Calculated properties

| Formula | Space group | System | Method | Remark | Result |
|---|---|---|---|---|---|
| HfZrO4 | Cmmm | interstitial N atom | HSE | a lower state may be missing; a charge may not be stable; this method missed its lab check on levels | zero-phonon transition energy for electron capture by the q = 0 defect 3.19 eV; relaxation energy for electron capture in charge state 0 2.17 eV; E_em (radiative e⁻ capture, initial charge 0) 1.02 eV; emission bandwidth at 300 K for electron capture by a center of charge 0 0.91 eV |
| perovskite SrTiO3 with 1 In_Ti and 1 Ta_Ti substitutions in 8 formula units | - | minimum-energy configuration among those sampled, fully optimized, P1 symmetry, a ≤ b ≤ c in pseudocubic notation, monodomain, clamped-cell response at 0 K | r2SCAN+rVV10 with PBEsol's Born charges and ε∞ | this method missed its lab check; a very soft mode makes the permittivity uncertain along one axis; functionals give different space groups; the cell is polar, so this may be a frozen ferroelectric's response; omits the quantum motion that keeps real SrTiO3 non-polar | static relative permittivity ε_r (lowest principal value) 58.3; intermediate principal static dielectric constant 180; largest principal static dielectric constant 281 |
| surface reaction SiHN(C(CH3)(NCH(CH3)2))(CH(CH3)2)(ads) → iPr-amd(ads) + SiH(ads) on Co(0001) | - | iPr-amd: N,N'-diisopropylacetamidinate | harmonic transition-state theory on optB88-vdW//rev-vdW-DF2 | the same calculation in rev-vdW-DF2 missed its lab check on barriers | 200 °C forward rate constant, log10(k/s⁻¹) 9.2; 300 °C forward rate constant, log10(k/s⁻¹) 9.7; 400 °C forward rate constant, log10(k/s⁻¹) 10.1; base-10 logarithm of the per-site reverse rate constant in s⁻¹ at 300 °C and unit coverages 8.6 |
| gaseous GaCpCl2 | - | - | PBE0-D3(BJ) | - | dipole moment 2.84 D; energy of the highest-lying occupied molecular orbital -7.42 eV; calculated ε_LUMO − ε_HOMO 6.04 eV; zero-point vibrational correction 225.7 kJ mol⁻¹; standard absolute molar entropy, 298 K 398 J/(mol K); strongest infrared absorption peak, harmonic wavenumber 792 cm^-1 |
| gas-phase reaction SiCl3(CH2CH2CH3) + Si(OCH3)(OSiH3)3 → Si(OSiH3)3(OSiCl2(CH2CH2CH3)) + CH3Cl | - | second reactant: a molecular model of a methoxy group; surface modeled: silica | ωB97X-D3(BJ) | - | C–Cl internuclear separation for the new bond in the second-listed product 1.77 Å; MBO of the newly formed C–Cl bond in product 2 0.97; Hirshfeld charge of the carbon atom in the second product -0.08 e |
| amorphous phase of In-Ga-Zn-O with 4:1:1 cation stoichiometry | - | O atom (bonded to 4 In; 2.87 Å from the defect) at interstitial H (charge -1; as a hydroxyl; nearest metals Ga at 2.3 Å, In at 2.4 Å, In at 2.6 Å, Zn at 2.7 Å and In at 2.7 Å) | LAK on r2SCAN geometries | such values missed their lab check; a learned potential made the glass; metals trap two of the electrons, and in HSE06 such forms are almost never as stable as charge +1 | ¹⁷O quadrupole coupling C_Q (eQV_zz/h) 2.11 MHz |
| CH3Cl adsorbed on Al-terminated Al3Ta(110) | - | - | rev-vdW-DF2 | - | closest Cl(ads)–Al(surf) contact 2.76 Å; longest carbon-hydrogen bond length in the adsorbate 1.10 Å; length of the C–Cl bond in the adsorbed state 1.81 Å |
| clean Mo(110) surface | - | bis(acetylacetonato)dioxomolybdenum adsorbed on a full inhibitor layer of (dimethylamino)trimethylsilane (bound by SiMe3(NMe2) → SiC5H14N* + ½ H2; 2.0 per nm²), 1.54 nm² supercell, gas pressure 10 Pa | transition-state theory on r2SCAN+rVV10 | not checked against measurements; the inhibitors move aside, over an unknown barrier; with estimated vibrations | log10 θ_eq of the intact molecule at 250 °C, neglecting reactions 0.0 |
| one F atom on free-standing monolayer 1H-MoS2 with O in place of one S of the upper face | - | where it lands from below | rev-vdW-DF2 on r2SCAN+rVV10 geometries | - | net magnetic moment 1 μB |
| m-HfO2 | - | interstitial H atom neighboring substitutional Al on the Hf site, charge +1, spin 1/2, about C1 symmetry, nucleus: O with 3 Hf at 2.13 to 2.20 Å, with the most spin | PBEsol on HSE06 geometries | a lower, rearranged state exists | isotropic ¹⁷O hyperfine constant A_iso -25.3 MHz; anisotropic part b of the ¹⁷O hyperfine interaction (A∥ = a_iso + 2b) -80.7 MHz; C_Q(¹⁷O) -7.39 MHz; Voronoi spin population of the atom 0.525 electrons |
| alpha-quartz SiO2 | P3221 | interstitial Na atom, M_tot = 0 μ_B at q = +1, M_tot = 1 μ_B at q = 0 | DD-r2SCAN + one-dimensional multiphonon theory with HSE06 coupling | one charge is never the lowest (negative U); one vibration describes it poorly; from an extrapolated curve; other routes probably dominate; such values missed their lab check badly, and real capture can be far faster | direct multiphonon electron capture cross-section at 300 K, charge state +1 4.2e-18 cm² |
| aqueous-phase reaction between H2O and Si(OH)3(OHfF3) forming Si(OH)4 and HfF3(OH) | - | 1 M undissociated species in pure water, implicit solvent only | r2SCAN-D4/SMD//B3LYP-D4 | checked against only a few measurements | change in Gibbs energy on reaction at 25 °C 2.8 kJ mol⁻¹ |